DFT (PBEsol) predicts that HfCoGe in #62 (under biaxial strain of +1.2% in the (001) plane) has a mean atomic volume of 14.9 Å3/atom.
r2SCAN meta-GGA predicts that PbSnZnTe3 in Imm2 has a mean atomic volume of 30.3 Å3/atom.
HSE06 hybrid DFT gives YZrNO$_2$ in #24 (at 12 GPa) a mean atomic volume of 12.5 Å3/atom.
r²SCAN+D3(BJ) gives Sc6MgZnO2 in Fm-3m (-0.8% biaxial strain in the (110) plane) a mean atomic volume of 16.7 Å3/atom.
DFT (PBEsol) gives CaCuO$_2$ in #11 (at 6 GPa) a mean atomic volume of 11.5 Å3/atom.
PET-OMAD-S (machine-learned potential) gives Ti$_8$CdCu$_3$ in #12 (+1.2% strain applied along the [001] axis) a mean atomic volume of 15.6 Å3/atom.
r2SCAN meta-GGA predicts that BaSnBi$_2$ in #63 (under biaxial strain of +3% in the (100) plane) has a mean atomic volume of 35.9 Å3/atom.
GFN1-xTB (tight binding) gives Pb$_5$Sn$_2$Se$_2$Te$_5$ in #160 (at 2 GPa) a mean atomic volume of 27.0 Å3/atom.
r2SCAN meta-GGA gives ordered ZnS$_{0.5}$Se$_{0.5}$ in #156 a mean atomic volume of 21.1 Å3/atom.
r2SCAN meta-GGA gives CdSnSTe in #8 a mean atomic volume of 27.7 Å3/atom.
r2SCAN meta-GGA predicts that Pb4CdTe5 in C2/m has a mean atomic volume of 33.5 Å3/atom.
r2SCAN meta-GGA predicts that MgHgZn2Te4 in Amm2 (-1% biaxial strain in the (010) plane) has a mean atomic volume of 31.1 Å3/atom.
r2SCAN meta-GGA gives ordered In$_{0.75}$Ga$_{0.25}$N in #166 a mean atomic volume of 11.9 Å3/atom.
PET-MAD-S 1.6 (machine-learned potential) gives NbNO$_5$ in #129 a mean atomic volume of 10.7 Å3/atom.
MACE-MPA-0 (machine-learned potential) predicts that Ni$_2$Fe in #10 has a mean atomic volume of 11.3 Å3/atom.
PET-OMAD-S+D3(BJ) (machine-learned potential) predicts that TaNb$_2$VN$_4$ in #25 (under biaxial strain of +2% in the (001) plane) has a mean atomic volume of 10.2 Å3/atom.